DFT (PBEsol) run on NiPdAu2In in P3m1 finished: atomic volume = 17.3 Å3/atom
hybrid DFT (HSE06) run on ScGa2BN4 in R3m, keeping the ScAl2BN4 lattice finished: average electron effective mass = 0.30 m_e
DFT (PBEsol) run on Mo8Co in I4/mmm finished: DOS spin polarization near EF = -1.42 %
SevenNet-l3i5 (machine-learned potential) run on Ag5Au2 in I4/mmm, biaxial ε∥ = -2%, (100) plane finished: strain-induced change in total energy = 4.807 meV/atom, average in-plane stress (σxx + σyy)/2 (tensile > 0) = -2.092 GPa
DFT (PBEsol) run on K2TaAlO6 in I4/mmm finished: near-Fermi-level density of states (DOS, window half-width ≈ 0.4 eV) = 0.684 states/eV per atom
optPBE-vdW run on V2AlO6 in C2/m, keeping the V2InO6 lattice finished: near-Fermi-level density of states (DOS, window half-width ≈ 0.2 eV) = 0.347 states/eV per atom, DOS spin polarization near EF = 98.38 %, highest spin moment of any atom = 0.509 μ_B
HSE06+D3 run on Bi2Ga2Te3S3 in Pm finished: density ρ = 6.400 g/cm³, average nearest-neighbor distance ⟨dNN⟩ = 2.634 Å, cell parameter a = 6.969 Å, length of lattice vector b = 3.905 Å, c-axis length = 9.989 Å, interaxial angle β in the conventional cell = 98.44 deg
hybrid DFT (HSE06) run on strontium tin oxide in P4/mbm finished: strong-absorption edge at α = 10 × 10⁴ cm⁻¹ = 4.744 eV, R(589 nm) = 10.05 %, refractive index at a wavelength of 589 nm = 1.928, optical extinction coefficient at a wavelength of 589 nm = 0.000, refractive index at a wavelength of 193 nm = 2.143, optical extinction coefficient at a wavelength of 193 nm = 0.285
vdW-DF-cx run on anti-K2NiF4-type Ca4As2O finished: reciprocal of the direction-averaged inverse hole effective mass = 0.333 m_e
DFT (r2SCAN) run on RuCu3Ga5 in I-4m2, external pressure of 5 GPa finished: R(589 nm) = 62.99 %, refractive index at a wavelength of 589 nm = 3.363, optical extinction coefficient at a wavelength of 589 nm = 4.160, refractive index at a wavelength of 193 nm = 1.091, optical extinction coefficient at a wavelength of 193 nm = 2.174
mBEEF run on WSn2S2Se4 in P3m1, external pressure of 3 GPa finished: R(589 nm) = 24.13 %, refractive index at a wavelength of 589 nm = 2.861, optical extinction coefficient at a wavelength of 589 nm = 0.420, refractive index at a wavelength of 193 nm = 2.290, optical extinction coefficient at a wavelength of 193 nm = 2.415
DFT (r2SCAN) run on TiSiGe in Amm2, biaxial ε∥ = -0.75%, (010) plane finished: calculated bandgap = 0.00 eV
vdW-DF-cx run on VRu2Ga in P4/mmm (remark: doubtful: it includes the strain energy of another functional's geometry) finished: energy relative to the Fm-3m ordering = 40.77 meV/atom
hybrid DFT (HSE06) run on InSeO3F in P-1 finished: calculated smallest direct gap = 4.896 eV, optical transition energy (median) = 10.22 eV
PBEsol+SOC run on Sc4PtCo2Ga in R-3m finished: magnetic moment per atom = 0.17 μB/atom
EV93 run on Sr2Ca2Bi2Se in I4/mmm, at 1 GPa finished: calculated bandgap = 0.72 eV